We ran PBEsol ΔSCF on r2SCAN+rVV10 geometries on a surface O atom (bonded to 3 Hf, and to B of the adsorbate; 1.1 Å below the adsorbate-free surface's top heavy atom) beside intact adsorbed BH3 on hydroxyl-covered monoclinic HfO2(-111) with OH densities of 2.3 nm⁻² (terminal) and 2.3 nm⁻² (bridging) (at a coverage of 0.76/nm²) (remark: its lab check passed, but had no case like this) and found that its EB(O 1s) (adsorbate-free surface E_vac = 0, calibrated to one experimental line) is 536.63 eV and its O 1s relative binding energy (substrate line set to zero) is 1.29 eV.